Calculated properties

DFT-PBEsol run on tetragonal Bi₂O₂Te (space group I4/mmm) (remark: without LO-TO splitting) finished: highest Γ-point phonon frequency = 394 cm-1
r2SCAN+D3(BJ)-ATM run on orthorhombic Al₄CO₄ (space group Cmc2₁), uniaxially strained by +2% along [010], zero transverse strain (remark: without LO-TO splitting) finished: highest Γ-point phonon frequency = 908 cm-1
DFT-PBEsol run on trigonal Cd₅MgS₅Se (space group P3m1) (remark: without LO-TO splitting) finished: highest Γ-point phonon frequency = 362 cm-1
DFT (LDA) run on NaLiH4O2BrI (space group Pm), at 4 GPa (remark: without LO-TO splitting) finished: highest Γ-point phonon frequency = 3301 cm-1
r2SCAN+D3(BJ) run on rutile GeO2 (space group P42/mnm), -1% uniaxial strain along [110] (remark: without LO-TO splitting) finished: highest Γ-point phonon frequency = 876 cm-1; vs experiment: unstrained GeO2 (rutile, P42/mnm): highest zone-centre phonon 870 cm⁻¹ (single crystal, B2g, Raman)
PBEsol+D3(BJ) run on orthorhombic RbNa₂P (space group Pmmn) (remark: without LO-TO splitting) finished: highest Γ-point phonon frequency = 250 cm-1
DFT-r2SCAN run on BaAg3Ge (space group I4mm) (remark: without LO-TO splitting) finished: highest Γ-point phonon frequency = 186 cm-1
SevenNet-l3i5+D3(BJ) (machine-learned potential) run on stannite-type Cu₂HgSnSe₄ (remark: without LO-TO splitting) finished: highest Γ-point phonon frequency = 224 cm-1
SevenNet-l3i5 (machine-learned potential) run on orthorhombic Zn₄SSe₂Te (space group Cmmm) (remark: without LO-TO splitting) finished: highest Γ-point phonon frequency = 175 cm-1
GAM run on rhombohedral Ga₃AlAs₃Sb (space group R3m), +2.4% shear, axes [0001] and [1-100] (remark: without LO-TO splitting) finished: highest Γ-point phonon frequency = 313 cm-1
MACE-MPA-0 (machine-learned potential) run on tetragonal Mg₃PtZn₂ (space group P4/mmm) (remark: without LO-TO splitting) finished: highest Γ-point phonon frequency = 280 cm-1
HSE12s run on cubic Zn₂Si (space group Fm-3m) (remark: without LO-TO splitting) finished: highest Γ-point phonon frequency = 230 cm-1
MACE-MPA-0 (machine-learned potential) run on tetragonal Y₃AuZn₂ (space group P4/mmm) (remark: without LO-TO splitting) finished: highest Γ-point phonon frequency = 132 cm-1
DFT-PBEsol run on tetragonal Mg₂Cd₃Te₅ (space group I-4m2), uniaxially strained by +2.4% along [100], zero transverse strain (remark: without LO-TO splitting) finished: highest Γ-point phonon frequency = 266 cm-1
DFT-PBEsol run on Na2SiSeO6 (space group R3), +1.5% biaxial strain in the (11-20) plane (remark: without LO-TO splitting) finished: highest Γ-point phonon frequency = 749 cm-1
DFT-r2SCAN run on MgC2 (space group P42/mnm) (remark: without LO-TO splitting) finished: highest Γ-point phonon frequency = 1978 cm-1
rev-vdW-DF2 run on TaNi3 (space group Pm-3m) (remark: without LO-TO splitting) finished: highest Γ-point phonon frequency = 235 cm-1
DFT-PBEsol run on trigonal Ba₂SrZr₃O₉ (space group P3m1) (remark: without LO-TO splitting) finished: highest Γ-point phonon frequency = 800 cm-1
DFT-r2SCAN run on trigonal YHgO₆I (space group P312), in the AcHgO₆I lattice (remark: without LO-TO splitting) finished: highest Γ-point phonon frequency = 627 cm-1
WC run on tetragonal SnPb₂CGe₂ (space group I-4m2) (remark: without LO-TO splitting) finished: highest Γ-point phonon frequency = 403 cm-1
DFT-r2SCAN run on cubic Ca₃PBr₃ (space group Pm-3m), uniaxial [001] strain of -1.5% (remark: without LO-TO splitting) finished: highest Γ-point phonon frequency = 250 cm-1
DFT-r2SCAN run on tetrataenite (NiFe), uniaxial [100] strain of +3% (remark: without LO-TO splitting) finished: highest Γ-point phonon frequency = 303 cm-1
DFT-r2SCAN run on orthorhombic Nb₂Pt₃ (space group Immm) (remark: without LO-TO splitting) finished: highest Γ-point phonon frequency = 219 cm-1
PET-MAD-S 1.6 (machine-learned potential) run on V3Pd2 (space group I4/mmm) (remark: without LO-TO splitting) finished: highest Γ-point phonon frequency = 329 cm-1